{"compound": "orthorhombic SrSnO3", "space_group": "Pnma", "method": "DFT-r2SCAN", "enthalpy of formation [eV atom⁻¹]": -2.48}